{"formula": "2H-silicon carbide", "case": "(11-20) slab, 6.2 Å film, hydrogen-capped", "xc": "SevenNet-l3i5 (machine-learned potential)", "surface formation energy with respect to the bulk and H2 molecules [J m-2]": -0.080}
{"formula": "cubic cobalt iron silicide Co2FeSi", "sg": "Fm-3m", "case": "(110) slab, 3.9 Å film", "xc": "r²SCAN", "N(E) within ~0.2 eV of EF [states/eV per atom]": 0.746, "spin polarisation in the vicinity of the Fermi level [%]": -37.38, "largest local magnetic moment (spin contribution) [μB]": 3.111}
{"formula": "Ga3Al2As5", "sg": "R3m", "xc": "PBE", "length of lattice vector a [Å]": 4.062, "cell parameter along the c axis [Å]": 49.67, "crystal density [g/cm³]": 4.475, "mean nearest-neighbor separation [Å]": 2.484, "shortest interatomic distance d_min [Å]": 2.480}
{"formula": "monoclinic potassium tantalum niobium oxide K2TaNbO6", "sg": "Pm", "case": "zirconium substituting for tantalum, 1 in 4", "xc": "PBEsol", "theoretical largest energy gap near the Fermi level [eV]": 2.042, "theoretical energy of the lowest unoccupied state relative to the highest occupied state [eV]": 0.000, "experimental value": "undoped KTa0.5Nb0.5O3 (alloy): band gap 3.6 eV"}